{"formula": "ZrSiO4", "sg": "I41/amd", "case": "Mn on Si's site", "xc": "r²SCAN with HSE06 band edges", "remark": "such peaks were too low in GaN; this method missed its lab check on levels", "PL peak position for radiative hole capture by the -1 charge state [eV]": 2.07}
{"formula": "O6Pb2TiZr", "sg": "R3m", "case": "Pt interstitial", "xc": "r²SCAN with HSE06 band edges", "remark": "a lower state may be missing; a charge may not be stable; such peaks were too low in GaN", "PL band maximum ħω_max for radiative capture of a CBM electron in charge state +3 [eV]": 2.17}
{"formula": "tellurobismuthite (Bi2Te3)", "case": "P interstitial", "xc": "r²SCAN+rVV10 with HSE06 band edges", "remark": "a lower state may be missing; such peaks were too low in GaN; this method missed its lab check on levels", "PL peak position for radiative hole capture by the -1 charge state [eV]": 0.33}
{"formula": "cubic O3SrTi", "case": "Pd interstitial", "xc": "r²SCAN with HSE06 band edges + a polaron self-interaction correction", "remark": "a lower state may be missing; such peaks were too low in GaN", "PL peak position for radiative hole capture by the +1 charge state [eV]": 1.47}